SOGGA gives LaAuZnAl$_{2}$ (I$\bar{4}$m2) a theoretical band gap E$_{g}$ of 0.00 eV. HSE06 predicts that Cs$_{2}$SrSn$_{2}$Se$_{4}$ (C2/m) has an a of 18.52 Å, a b of 4.291 Å, a unit-cell edge length c of 9.157 Å, a ρ of 4.662 g/cm³, a mean NN distance of 2.926 Å and a lattice angle β of the conventional cell of 117.4 degrees. PBEsol predicts that VRu$_{2}$Zn (P4/mmm) (under an applied pressure of 12 GPa) has a near-Fermi-level density of states (DOS, window half-width ≈ 0.2 eV) of 0.642 states/eV per atom and an average Fermi velocity of 3.653 10⁵ m/s. r²SCAN gives KRbAl2S4 (Pm) a harmonic mean of the directional hole effective masses of 3.046 m₀ and a frequency of the highest optical mode at Γ in the computed cell of 539.5 cm⁻¹.